Simulation summary

[HSE] Li2Sn3O7 (space group P-1): calculated band gap = 4.01 eV
[r²SCAN] dialuminium titanium pentaoxide (space group Pnma): density = 3.38 g/cm³, energy above competing phases = 63 meV/atom, cohesive energy = 6.51 eV/atom; vs lab value: Al2TiO5 (Cmcm): density = 3.68 g/cm³